Computed values

1. Y3Au4 (R-3), N_i^×, in the gold-rich limit, using a cell of 28 atoms: PET-MAD-S 1.6 (machine-learned potential) formation energy -0.5 eV
2. ZrSnS2Se2 (P3m1), N_S (next to 3 Sn), substituted fraction x = 1/8: PET-OMat-S+D3(BJ) (machine-learned potential) substitution energy 2.8 eV
3. Ta2NbVO10 (Pm), Nb_Ta^× (site 1 of 2), vs. pure elements, 28 atoms/cell: PET-OMAD-S (machine-learned potential) formation energy 0.6 eV
4. ordered Ga0.8Al0.2As (Cm): PBE0@PBE computed smallest direct gap 1.675 eV [observed: Ga0.8Al0.2As (alloy, F-43m): band gap = 1.7 eV (film, host layers of quantum well solar cell)]
5. ordered Mg0.5Zn0.5O (P3m1): HSE06 computed widest gap near the Fermi level 3.171 eV, computed gap between filled and empty levels 3.171 eV [observed: Mg0.5Zn0.5O (alloy): band gap = 4.5 eV (film, metastable solid solution)]
6. Ba2ZrTiO6 (P4mm), N_O (next to 1 Ti), substituted fraction x = 1/24: PBEsol net spin moment of the cell 1 μB, largest spin moment on one atom 0.493 μB
7. Mo2Pt4NiSi5 (Pm), Sb substituting for Si (site 5 of 5), 1 in 10: PBEsol substitution energy 0.8 eV
8. NbAs2 (I4/mmm): r²SCAN density of states within about 0.4 eV of the Fermi level 0.410 states/eV per atom
9. ordered PbSi1.5Ge2.5 (Imm2): LAK volume 26 Å³ per atom
10. ordered Ge2.5Si2.5C (Pm), Ga_Ge (site 2 of 5), substituted fraction x = 1/20: r²SCAN (remark: doubtful) substitution energy 0.3 eV
11. ordered In0.5Ga0.5S, two-dimensional structure: PBEsol formation energy -0.6 eV per atom
12. WZ AlAs: MS2 computed smallest direct gap 2.227 eV [observed: AlAs (F-43m): smallest direct gap = 3.0 eV (298 K)]